crystal; case; method; remark; QCC C_Q for In-115 [MHz]
amorphous InGaZnO4 of low density (5.53 g/cm³); "In atom (bonded to 5 O; 3.04 Å from the defect) at an O vacancy (charge 0; the missing O was bonded to 3 In and 1 Ga; nearest metals In at 2.2 Å, Ga at 2.2 Å, In at 2.4 Å, In at 2.8 Å and In at 3.0 Å)"; LAK on r²SCAN geometries; "such values missed their lab check, which had only other elements; a learned potential made the glass; the sign means little, as η is near 1"; 74